rev-vdW-DF2 gives triclinic H2AlCl5 in P1 an E_f of -1.10 eV/atom.